Calculated properties

Formula & Space group & Case & Method & Remark & Computed HOMO-LUMO gap [eV] \\
\hline
Ga6PAs3Sb2 & Pmm2 & Vac_{Ga}× (site 5 of 6), 24-atom cell & SCAN & - & 0.000 \\
cadmium manganese sulfide (Cd2MnS3) & P3m1 & In_{Cd} (site 2 of 2), 5.56% In & HSE06 hybrid DFT & not the ground state; doubtful: the step to a band edge, which was taken from another method's bands, may not hold here & 0.000 \\
Al2PAs & P3m1 & neutral As-on-P antisite, under +1.2% of biaxial strain in the (0001) plane, 36-atom cell & HSE06 hybrid DFT & - & 2.520 \\
Cd3Hg2S3Se2 & R3m & neutral Hg-on-Se antisite (next to 4 Hg), 40-atom cell & DFT (PBE) & doubtful & 0.027 \\
rhombohedral MoSe2 & - & Vac_{Mo}×, 36-atom cell & r²SCAN+rVV10 & doubtful: the moment doesn't fit the electron count, so bands are partly filled on this k-mesh & 0.000 \\
Ga4As3Sb & R3m & Te substituting for As (site 2 of 3), 1 in 12 & r2SCAN meta-GGA & - & 0.000 \\
hafnium zirconium selenide (HfZr2Se6) & P-3m1 & - & PBE+D3(BJ) & - & 0.081 \\
SnPbSTe & R3m & Ga_{Pb}, 1 in 7 & DFT-LDA & - & 0.000 \\